| Formula | Case | Method | Remark | Result |
|---|---|---|---|---|
| surface-bound AlH2(CH3) on aluminum-terminated NiAl(100) | - | detailed balance with unit sticking on rev-vdW-DF2 | this method missed its lab check on binding energies | log10 k_des (s⁻¹) at 200 °C -11.5; log10 k_des (s⁻¹) at 300 °C -6.6; log10 k_des (s⁻¹) at 400 °C -3.2 |
| POF3 adsorbed on Pt(111) | - | detailed balance with unit sticking on optB88-vdW//rev-vdW-DF2 | the same calculation in rev-vdW-DF2 missed its lab check on binding energies | log10 k_des (s⁻¹) at 200 °C 11.9; log10 k_des (s⁻¹) at 300 °C 12.4; log10 k_des (s⁻¹) at 400 °C 12.7 |
| H2O on Al-terminated D0₂₃-ZrAl3(110) | - | detailed balance with unit sticking on RPBE//rev-vdW-DF2 | the same calculation in rev-vdW-DF2 missed its lab check on binding energies | log10 k_des (s⁻¹) at 200 °C 12.6; log10 k_des (s⁻¹) at 300 °C 13.0; log10 k_des (s⁻¹) at 400 °C 13.2 |
| AlH2(CH3) on the Al/Cu-terminated η2-CuAl(001) surface, with a the longest and b the shortest cell axis | - | detailed balance with unit sticking on optB88-vdW//rev-vdW-DF2 | the same calculation in rev-vdW-DF2 missed its lab check on binding energies | log10 k_des (s⁻¹) at 200 °C -5.4; log10 k_des (s⁻¹) at 300 °C -1.5; log10 k_des (s⁻¹) at 400 °C 1.3 |
| CO adsorbed on Al/Ru-terminated RuAl(110) | - | detailed balance with unit sticking on RPBE//rev-vdW-DF2 | the same calculation in rev-vdW-DF2 missed its lab check on binding energies | log10 k_des (s⁻¹) at 200 °C -3.9; log10 k_des (s⁻¹) at 300 °C -0.5; log10 k_des (s⁻¹) at 400 °C 1.8 |
| Rh(cod)Cp adsorbed on Rh(100) | cod: 1,5-cyclooctadiene | detailed balance with unit sticking on r2SCAN+rVV10//rev-vdW-DF2 | the same calculation in rev-vdW-DF2 missed its lab check on binding energies | log10 k_des (s⁻¹) at 200 °C -8.0; log10 k_des (s⁻¹) at 300 °C -3.6; log10 k_des (s⁻¹) at 400 °C -0.5 |
| Al(CH3CH(CH2)CH3)2(Me-amd) adsorbed on Al-terminated θ-CuAl2(001) | Me-amd: N,N'-dimethylacetamidinate | detailed balance with unit sticking on rev-vdW-DF2 | this method missed its lab check on binding energies | log10 k_des (s⁻¹) at 200 °C 1.7 |